Computed values

Crystal; Symmetry; Case; Functional; Remark; Result; observed
BiPtS3 (bismuth platinum sulfide); P-1, triclinic; -; r²SCAN+rVV10; -; volume 21.3 A^3/atom; -
MnZrO3; R3c; -; r²SCAN+U; -; "density 5.28 g/cm³; decomposition energy ΔE_d (compound minus competing phases) 28 meV per atom"; -
Be2 C1 O4; I-42d, tetragonal; (101)-oriented surface; DFT-r2SCAN; may be polar; specific surface energy 1.86 J/m²; -
Ba3Re2O9 (barium rhenium oxide); R-3m, rhombohedral; -; DFT-HSE06; -; calculated electronic band gap 0.95 eV; -
AlGe (aluminum germanide); Cmcm, orthorhombic; -; DFT-r2SCAN; -; "density 4.18 g/cm³; decomposition energy ΔE_d (compound minus competing phases) 22 meV per atom; energy of cohesion 3.71 eV per atom; DOS at the Fermi level 0.20 per eV per atom"; -
Fe2 Mo2 Ru4 Sb1 Ti1 Zn2; I4/mmm, tetragonal; -; DFT-r2SCAN; -; "density 9.95 g/cm³; decomposition energy ΔE_d (compound minus competing phases) 110 meV per atom; energy of cohesion 4.80 eV per atom; DOS at the Fermi level 0.32 per eV per atom"; -
pyrite-type NiSe2; Pa-3; -; r²SCAN+rVV10; -; "density 6.69 g/cm³; decomposition energy ΔE_d (compound minus competing phases) -42 meV per atom; energy of cohesion 3.78 eV per atom; DOS at the Fermi level 0.18 per eV per atom"; density 6.7948 g/cm³ (300 K)
Sc2Se3 (scandium selenide); C2/m, monoclinic; -; r²SCAN+rVV10; -; volume 23.8 A^3/atom; -
Y3TcO7 (yttrium technetium oxide); C2221, orthorhombic; -; DFT-r2SCAN; -; "site magnetic moment (max.) 1.02 μB; saturation magnetic polarisation J_s 0.00 T; energy gain of the FM state over the most stable alternative spin configuration -27 meV per magnetic atom"; -
Be1 Ga2 N4 Si1; Pna21, orthorhombic; -; DFT-r2SCAN; -; "density 4.95 g/cm³; decomposition energy ΔE_d (compound minus competing phases) 29 meV per atom; energy of cohesion 5.16 eV per atom"; -
SrHf2CoP4 (strontium hafnium cobalt phosphide); P21/m, monoclinic; -; r²SCAN+rVV10; -; volume 18.5 A^3/atom; -
MoCo3Ni3; P21/m; -; DFT-r2SCAN; -; formation enthalpy 0.00 eV per atom; -